Computed values

| compound | case | theory | remark | calculated band gap E_g of the undoped host [eV] |
|---|---|---|---|---|
| hexagonal GaN (P63mc) with Hf substituting for 2.78% of the Ga atoms (1.2×10²¹ cm⁻³) | periodic neutral impurities, r2SCAN lattice of the undoped host, spin-orbit coupling neglected | TASK on r2SCAN geometries | not checked against measurements | 2.987 |
| P63mc 4H-SiC with 6.25% S occupancy of the C sublattice (3.0×10²¹ cm⁻³) | periodically repeated neutral dopants, h site coordinated by 4 Si, r2SCAN lattice constants of the pristine host, site symmetry 3m, no SOC | r2SCAN meta-GGA | not checked against measurements | 2.605 |
| MgZnO₂ (Pmc2₁) with 6.25% H substitution for O (2.6×10²¹ cm⁻³) | ordered alloy, periodic array of neutral dopants, site beside 2 Mg and 2 Zn, at the undoped r2SCAN lattice, site symmetry m, no spin-orbit coupling | HSE06 on r2SCAN geometries | not checked against measurements | 3.845 |
| anatase TiO2 (I41/amd) with H on 0.781% of the O sites (4.6×10²⁰ cm⁻³) | periodic array of neutral dopants, at the undoped r2SCAN lattice, no spin-orbit coupling | r2SCAN meta-GGA | not checked against measurements | 2.548 |
| Ia-3 In₂O₃ containing 1.9×10²¹ I atoms/cm³ in place of 4.17% of the O atoms | periodic neutral impurities, r2SCAN lattice of the undoped host, spin-orbit coupling neglected | LAK on r2SCAN geometries | not checked against measurements | 1.915 |
| SiGe (space group F-43m) doped with Be to 1.5×10²¹ cm⁻³ (6.25% substitution of Si) | non-SOC calculation, ordered alloy host at its undoped r2SCAN lattice constants, periodic neutral impurity array | LAK on r2SCAN geometries | not checked against measurements | 1.112 |
| 2H-MoS₂:Sb (P63/mmc, 6.25% S-site substitution, [Sb] = 2.3×10²¹ cm⁻³) | layered bulk, periodic dopants (q = 0), undoped r2SCAN+rVV10 cell, w/o SOC | HSE06 on r2SCAN+rVV10 geometries | not checked against measurements | 1.489 |
| 1.5×10²¹ cm⁻³ Pb-doped Si₃Ge (P-4m2 host, Si-site dopant fraction 4.17%) | ordered alloy, periodic neutral dopants, 2Si+2Ge neighbor site, undoped r2SCAN lattice parameters, site sym. mm2, w/o SOC | TASK on r2SCAN geometries | not checked against measurements | 0.756 |